Calculated properties

Formula, Space group, Case, Theory, Bader charge of Al (ground state) [e], Change in the Bader charge of Al (from the perfect crystal) [e]
α-alumina, R-3c, "defect pair of Al-site Zn and O-site F, charge 0, atom: Al with 5 O at 1.84 to 1.95 Å and 1 F at 1.89 Å, 1.9 Å from the defect", r²SCAN, 2.53, 0.01